Calculated properties

CdCo3Ge2 (P6/mmm) by HSE06 hybrid DFT (remark: doubtful: it includes the strain energy of another functional's geometry) -> enthalpy of formation 0.0 eV per atom